Simulation summary

[PBEsol] Ag3Cu3Sn2 [Pmm2]: electronic DOS in a window of about ±0.2 eV centered on the Fermi energy = 0.287 states/eV per atom
[PBE] BaPt5 [P6/mmm], biaxially strained by -0.75% in the (0001) plane: electronic DOS in a window of about ±0.2 eV centered on the Fermi energy = 0.651 states/eV per atom, total energy per atom referenced to zero strain = 1.646 meV atom⁻¹, mean biaxial stress (tension positive) = -1.628 GPa
[PBE] AsIn2N [R3m], biaxially strained by -0.8% in the (0001) plane: electronic DOS in a window of about ±0.2 eV centered on the Fermi energy = 0.149 states/eV per atom, total energy per atom referenced to zero strain = 1.208 meV atom⁻¹, mean biaxial stress (tension positive) = -0.978 GPa
[r2SCAN] Fe2MnNi [Pmmm]: electronic DOS in a window of about ±0.2 eV centered on the Fermi energy = 0.598 states/eV per atom, Fermi-surface average of vF = 3.743 10⁵ m/s, DOS spin polarization near EF = -51.99 %, largest on-site spin moment = 3.404 μ_B
[PBE] κ-AlCCo3 [Pm-3m] (remark: doubtful): electronic DOS in a window of about ±0.2 eV centered on the Fermi energy = 0.532 states/eV per atom
[PBEsol] BrPSr [I4mm]: electronic DOS in a window of about ±0.2 eV centered on the Fermi energy = 0.186 states/eV per atom, Fermi-surface average of vF = 2.612 10⁵ m/s
[GFN1-xTB (tight binding)] 3R-NbS2 [R3m], +0.75% shear strain between [0001] and [11-20]: electronic DOS in a window of about ±0.2 eV centered on the Fermi energy = 1.401 states/eV per atom, Fermi-surface average of vF = 1.160 10⁵ m/s, total energy per atom referenced to zero strain = -0.046 meV atom⁻¹, shear stress σs = -0.116 GPa
[WC] IrZr2 [I4/mcm], biaxially strained by +0.5% in the (001) plane: electronic DOS in a window of about ±0.2 eV centered on the Fermi energy = 1.114 states/eV per atom
[PBE] NiTe, nanosheet, under an in-plane biaxial strain of +2.4%: electronic DOS in a window of about ±0.2 eV centered on the Fermi energy = 0.918 states/eV per atom, average in-plane stress σ2D (+ tensile, − compressive) = 1.052 N/m
[PBE] CoNiRuSi6 [P3m1], +1.8% shear deformation between [1-100] and [11-20]: electronic DOS in a window of about ±0.2 eV centered on the Fermi energy = 0.372 states/eV per atom, total energy per atom referenced to zero strain = 0.771 meV atom⁻¹, shear stress σs = 0.964 GPa
[PBE] Co2MnNi [Pmm2]: electronic DOS in a window of about ±0.2 eV centered on the Fermi energy = 1.490 states/eV per atom, Fermi-surface average of vF = 1.854 10⁵ m/s, DOS spin polarization near EF = 13.15 %, largest on-site spin moment = 2.441 μ_B
[RPBE] WMoN2 [P3m1]: electronic DOS in a window of about ±0.2 eV centered on the Fermi energy = 0.669 states/eV per atom
[PBEsol] TiHfCN [P4/mmm], +0.8% uniaxial strain along [001]: electronic DOS in a window of about ±0.2 eV centered on the Fermi energy = 0.304 states/eV per atom, Fermi-surface average of vF = 6.484 10⁵ m/s, total energy per atom referenced to zero strain = 1.292 meV atom⁻¹, uniaxial stress (+ tensile, − compressive) = 4.543 GPa
[rSCAN] TiSSe [P3m1]: electronic DOS in a window of about ±0.2 eV centered on the Fermi energy = 0.182 states/eV per atom, Fermi-surface average of vF = 3.567 10⁵ m/s
[PBE] Sr2TiRuO6 [I4/m], -3% biaxial strain in the (110) plane, other dimensions held: electronic DOS in a window of about ±0.2 eV centered on the Fermi energy = 0.550 states/eV per atom, total energy per atom referenced to zero strain = 32.72 meV atom⁻¹, mean biaxial stress (tension positive) = -15.25 GPa
[r2SCAN+SOC] Nb [Im-3m], +1.5% biaxial strain in the (001) plane: electronic DOS in a window of about ±0.2 eV centered on the Fermi energy = 1.468 states/eV per atom, Fermi-surface average of vF = 5.630 10⁵ m/s, total energy per atom referenced to zero strain = 5.100 meV atom⁻¹, mean biaxial stress (tension positive) = 2.794 GPa
[PBEsol] ordered MnS0.8Se0.2 [R3m]: electronic DOS in a window of about ±0.2 eV centered on the Fermi energy = 0.623 states/eV per atom, DOS spin polarization near EF = -33.56 %, largest on-site spin moment = 4.215 μ_B
[r2SCAN] TiS [Fm-3m]: electronic DOS in a window of about ±0.2 eV centered on the Fermi energy = 0.989 states/eV per atom, Fermi-surface average of vF = 5.511 10⁵ m/s
[rev-vdW-DF2] Ga2Ge2Te5 [P-3m1], +2.4% biaxial (0001) strain at constant perpendicular cell length (remark: doubtful): electronic DOS in a window of about ±0.2 eV centered on the Fermi energy = 0.372 states/eV per atom, total energy per atom referenced to zero strain = 8.938 meV atom⁻¹
[PBE] AgAlTe2 [P-3m1], +1.5% biaxial strain in the (0001) plane: electronic DOS in a window of about ±0.2 eV centered on the Fermi energy = 0.168 states/eV per atom, Fermi-surface average of vF = 4.293 10⁵ m/s, total energy per atom referenced to zero strain = 2.499 meV atom⁻¹, mean biaxial stress (tension positive) = 1.125 GPa
[LDA] L12 CuNi3, under an applied pressure of 8 GPa (remark: doubtful): electronic DOS in a window of about ±0.2 eV centered on the Fermi energy = 1.213 states/eV per atom, DOS spin polarization near EF = -38.27 %
[PBE] MgHg2ZnO4 [Pmmm], at 8 GPa: electronic DOS in a window of about ±0.2 eV centered on the Fermi energy = 0.151 states/eV per atom
[PBE] bcc W: electronic DOS in a window of about ±0.2 eV centered on the Fermi energy = 0.447 states/eV per atom, Fermi-surface average of vF = 8.066 10⁵ m/s, polycrystalline shear modulus in the Voigt-Reuss-Hill approximation = 152.1 GPa, modulus of elasticity (Hill average) = 391.6 GPa, elastic stiffness constant C11 = 523.4 GPa, elastic stiffness constant C12 = 199.9 GPa; vs experiment: shear modulus = 160 GPa (298 K, annealed), Young's modulus = 390 GPa (fiber), C11 = 517 GPa (single crystal, 298 K), C12 = 198 GPa (cubic, single crystal, 293 K)
[PBE] GeRh [Pm-3m]: electronic DOS in a window of about ±0.2 eV centered on the Fermi energy = 1.188 states/eV per atom